Calculated properties

We ran HSE06 on GdCuF6 (space group R-3m) and found that its calculated band gap is 3.15 eV.
Measurements on ZnSe (F-43m) find a band gap of 2.58 eV (298 K, direct). We ran HSE06 on ZnSe (zinc selenide) (space group P63/mmc) (remark: doubtful) and found that its calculated band gap is 0.66 eV.
When Co4FeVS8 (space group R3m) is calculated with HSE06, the calculated band gap is 0.00 eV.
When Nb11W (space group Immm) (at a pressure of 5 GPa) is calculated with PBEsol, the calculated band gap is 0.00 eV.
We ran r²SCAN+rVV10 on Cd3SeTe2 (space group P-3m1) and found that its calculated band gap is 0.00 eV.
When PbGe2Si5 (space group Pmm2) (at a pressure of 6 GPa) is calculated with HSE06, the calculated band gap is 0.27 eV.
When CI3F (space group Pnma) (at 4.5 GPa) is calculated with HSE06+D3(BJ), the calculated band gap is 2.58 eV.
When USn (space group R-3m) is calculated with PBEsol, the calculated band gap is 0.00 eV.